First-principles data

spinel Y2ZnSe4 was studied in HSE06+D3, where its volume per atom equals 26 Å^3/atom.